r2SCAN predicts that ordered K0.5Li0.5Si in I41/acd has a density of 1.48 g/cm³, an energy above competing phases of 61 meV/atom and a cohesive energy of 3.07 eV/atom. r²SCAN+rVV10 gives Cd2AuGaTe4 in I-4 a density of 6.49 g/cm³ and a cohesive energy of 2.77 eV/atom. r2SCAN gives ZnSc8Hf3Ti4N16 in R3m a density of 6.59 g/cm³, an energy above competing phases of 47 meV/atom, a cohesive energy of 6.59 eV/atom and a states at Fermi level of 0.22 per eV per atom. r2SCAN predicts that SrZnAl3 in I4mm has a density of 3.70 g/cm³, an energy above competing phases of -23 meV/atom, a cohesive energy of 3.13 eV/atom and a states at Fermi level of 0.24 per eV per atom. r2SCAN gives Ba2BiCdO6 in Fm-3m a density of 7.45 g/cm³, an energy above competing phases of 66 meV/atom, a cohesive energy of 4.28 eV/atom and a states at Fermi level of 0.35 per eV per atom. rev-vdW-DF2 gives PbBiAuS3 in R3m a density of 7.00 g/cm³ and an energy above competing phases of 57 meV/atom. r2SCAN gives AcC2 in I4/mmm a density of 7.30 g/cm³, a cohesive energy of 6.51 eV/atom and a states at Fermi level of 0.32 per eV per atom. r2SCAN predicts that La3CCl3 in I4132 has a density of 4.83 g/cm³, an energy above competing phases of 5 meV/atom, a cohesive energy of 5.14 eV/atom and a states at Fermi level of 0.31 per eV per atom.